Simulation summary

amorphous indium gallium zinc oxide with an atomic ratio of In:Ga:Zn = 2:1:3, Zn atom (neighbours O at 1.96, 1.98, 2.14 and 2.37 Å; H at 1.61 Å; nearest metal Ga at 2.65 Å; 1.61 Å from the defect) at an O vacancy holding one H (charge -1; as H on metal; the missing O was bonded to 2 In, 1 Ga and 1 Zn; nearest metals In at 1.8 Å, In at 2.2 Å, Ga at 2.4 Å, Zn at 2.8 Å and Zn at 3.4 Å) by LAK on r2SCAN geometries (remark: such values missed their lab check; a learned potential made the glass; it may ionize in a larger cell; metals trap two of the electrons, and in HSE06 such forms are almost never as stable as charge +1; includes a lasting rearrangement of the glass) => C_Q(⁶⁷Zn) 34.8 MHz, η_Q 0.15
amorphous InGaZnO₄ generated with a cooling rate of 3 K/ps, Zn atom (bonded to 4 O at 1.89 to 2.01 Å), pristine structure from quench run 6 by HSE06 on r2SCAN geometries (remark: such values missed their lab check; a learned potential made the glass; the sign means little, as η is near 1) => C_Q(⁶⁷Zn) 17.2 MHz
amorphous In-Ga-Zn oxide (In:Ga:Zn = 1:3:6), Zn atom (bonded to 4 O; 3.79 Å from the defect) at an O vacancy holding one H (charge -1; as H on metal; the missing O was bonded to 2 Ga and 2 Zn; nearest metals Zn at 1.8 Å, Zn at 2.2 Å, Ga at 2.7 Å, Ga at 3.1 Å and Ga at 3.4 Å) by r²SCAN (remark: such values missed their lab check; a learned potential made the glass; it may ionize in a larger cell; metals trap two of the electrons, and in HSE06 such forms are almost never as stable as charge +1; the sign means little, as η is near 1) => C_Q(⁶⁷Zn) 20.3 MHz, η_Q 0.93
amorphous In-Zn-O with In:Zn = 1:1, Zn atom (bonded to 5 O; 3.00 Å from the defect) at interstitial H (charge +1; as a hydroxyl; nearest metals In at 2.4 Å, Zn at 2.4 Å, In at 2.7 Å, Zn at 2.7 Å and In at 2.7 Å) by HSE06 on r2SCAN geometries (remark: such values missed their lab check; a learned potential made the glass) => C_Q(⁶⁷Zn) -35.6 MHz